DFT results

Q: What does MACE-MPA-0 (machine-learned potential) give for Ta5Mn4Co (P4/mmm) (remark: without LO-TO splitting)?
A: The highest zone-center phonon is 260 cm⁻¹.